First-principles data

Crystal & Symmetry & Theory & Electron-phonon coupling parameter λ_el-ph \\
\hline
rhodium monoarsenide & Pnma, orthorhombic & linear response in PBEsol & 0.41 \\